formula, space group, system, functional, remark, surface energy σ [J/m2], experimental value
(001) bct indium metal surface, -, t_film = 11.3 Å, LDA, doubtful: it includes the strain energy of another functional's geometry, 0.63, In (I4/mmm): mean surface energy 0.63 J/m² (generally measured just below melting point)
(110) Sc2PtZn surface, Fm-3m, t_film = 6.9 Å, PET-OMAD-S (machine-learned potential), -, 1.27, -
(11-20) CoAl2 surface, P-3m1, t_film = 4.1 Å, MACE-MPA-0 (machine-learned potential), -, 1.62, -
(10-10) Al2Cu surface, P-3m1, t_film = 12.3 Å, PBEsol, -, 1.27, -
(001) Zr2TiN3 surface, I4/mmm, t_film = 13.5 Å, PBEsol, doubtful: it includes the strain energy of another functional's geometry, 1.35, -
B20 MnSi, P213, "(001) surface, 6.7 Å film", r²SCAN, doubtful: it includes the strain energy of another functional's geometry, 1.82, -
(100) Ga2AlPAs2 surface, I-4m2, t_film = 5.9 Å, PBEsol, -, 0.83, -
(010) LaAu surface, Cmcm, t_film = 11.4 Å, revPBE, -, 0.85, -
copper monoxide (CuO), P42/mmc, "(101) surface, t_film = 7.7 Å", PBE, -, 0.62, -
corundum V2O3, R-3c, "(0001) surface, 4.7 Å film", SevenNet-l3i5 (machine-learned potential), -, 1.20, -
(11-20) GaAlPSb surface, P3m1, t_film = 16.4 Å, PBEsol, -, 0.42, -
CdZnS2, P3m1, "(11-20) surface, 4.0 Å film", LDA, doubtful: it includes the strain energy of another functional's geometry, 0.40, -
(11-20) 2H-copper(I) gallium oxide surface, P63/mmc, t_film = 4.5 Å, PET-OMAD-S (machine-learned potential), -, 1.12, -
tetragonal BaO2, I4/mmm, "(001) surface, 6.9 Å film", PW91, -, 0.27, -
(110) CoNiCu2 surface, Pmmm, t_film = 6.1 Å, PBEsol, -, 1.92, -
(010) TaNb2CN2 surface, Imm2, t_film = 8.8 Å, PBEsol, doubtful: it includes the strain energy of another functional's geometry, 1.78, -
calcium subnitride (Ca2N), R-3m, "(11-20) surface, t_film = 7.2 Å", PBE, -, 0.77, -
tripotassium phosphide (K3P), P63/mmc, "(10-11) surface, t_film = 8.9 Å", PBE, -, 0.23, -
HfTiSi2, Pmc21, "(010) surface, 5.1 Å film", PET-OMAD-S (machine-learned potential), -, 2.36, -
lithium selenogallate (LiGaSe2), R3m, "(11-20) surface, t_film = 6.1 Å", MS2, doubtful: it includes the strain energy of another functional's geometry, 0.32, -
(001) delta-hafnium(III) nitride surface, -, t_film = 6.8 Å, PBE, doubtful: it includes the strain energy of another functional's geometry, 1.37, -
PtGeO3, Cc, "(010) surface, 11.7 Å film", r²SCAN, doubtful: it includes the strain energy of another functional's geometry, 1.37, -
(001) α-moly disilicide surface, -, t_film = 11.7 Å, vdW-DF-cx, doubtful: it includes the strain energy of another functional's geometry, 2.74, -
(010) In2GaAl2As5 surface, Cm, t_film = 8.3 Å, MACE-MPA-0+D3(BJ) (machine-learned potential), -, 0.73, -
AgAl, P-6m2, "(11-20) surface, 4.5 Å film", PBEsol, doubtful: it includes the strain energy of another functional's geometry, 1.18, -
NiPdGe2, Pmn21, "(100) surface, 5.3 Å film", MACE-MPA-0 (machine-learned potential), -, 1.15, -
(100) LaFeSi surface, P4/nmm, t_film = 12.1 Å, MACE-MPA-0 (machine-learned potential), -, 1.16, -
(100) monoclinic cobalt monogermanide surface, -, t_film = 17.1 Å, SevenNet-0 (machine-learned potential), -, 1.53, -
CaMoO4, I41/a, "(001) surface, 11.1 Å film", PBE, doubtful: it includes the strain energy of another functional's geometry, 0.38, -
(001) alpha-strontium disilicide surface, -, t_film = 4.9 Å, AM05, doubtful: it includes the strain energy of another functional's geometry, 0.91, -
(010) MoGeSi surface, Fdd2, t_film = 8.8 Å, LDA, doubtful: it includes the strain energy of another functional's geometry, 1.80, -
distrontium copper trioxide (Sr2CuO3), Immm, "(010) surface, t_film = 8.0 Å", PBEsol, -, 1.21, -